DFT results

Within GGA-PBEsol, indium gallium aluminum phosphide (InGaAlP3) (space group P3m1) is found to have a calculated minimum direct energy gap of 1.080 eV.
AlBN2 (space group P-4m2) was studied in GW (G₀W₀@PBE), where its calculated minimum direct energy gap equals 4.522 eV.
yttrium gallium nitride (YGaN2) (space group P3m1) was studied in HSE06@PBE, where its calculated minimum direct energy gap equals 2.241 eV.
antifluorite rubidium sulfide (space group Fm-3m) was studied in HSE06@PBE, where its calculated minimum direct energy gap equals 3.421 eV.
zinc silicon nitride (ZnSiN2) (space group R3m) (ε_biax = -0.75% in the (0001) plane) was studied in HSE06@PBE, where its calculated minimum direct energy gap equals 2.229 eV.
antifluorite sodium telluride (-1.6% [110] uniaxial strain) was studied in GGA-PBE, where its calculated minimum direct energy gap equals 1.845 eV.
beryllium carbide (Be2C) (space group Fm-3m) was studied in HSE06@PBE, where its calculated minimum direct energy gap equals 5.101 eV.
CuAu-type InGaAs2 was studied in HSE, where its calculated minimum direct energy gap equals 0.449 eV. Experiment gives Ga0.5In0.5As (alloy, F-43m) a band gap of 0.75 eV.
TiSiC2 (space group R3m) was studied in GGA-PBE, where its calculated minimum direct energy gap equals 1.381 eV.
Within HSE06@PBE, tetragonal platinum(II) sulfide (+3% [001] uniaxial strain) is found to have a calculated minimum direct energy gap of 1.342 eV. Experiment gives unstrained PtS (P42/mmc) an optical gap of 0.8 eV (300 K, direct).
antifluorite sodium selenide (space group Fm-3m) (2 GPa) was studied in TASK, where its calculated minimum direct energy gap equals 4.781 eV.
rock-salt AgBr (space group Fm-3m) was studied in GGA-PBE, where its calculated minimum direct energy gap equals 2.440 eV. In experiments on AgBr (phase not stated), the smallest direct gap is 4.44 eV (4.2 K, exciton peak plus binding energy, optical absorption).